DFT results

## KYb(CO3)2 (C2/c)
r²SCAN results
K 3p electron count per atom (filled states): 6.0
mean energy of the filled potassium 3p states measured from the valence band edge: -11.53 eV
Yb 5d electron count per atom (filled states): 1.2
mean energy of the filled ytterbium 5d states measured from the valence band edge: -4.59 eV
Yb 4f electron count per atom (filled states): 13.1
mean energy of the filled ytterbium 4f states measured from the valence band edge: -1.59 eV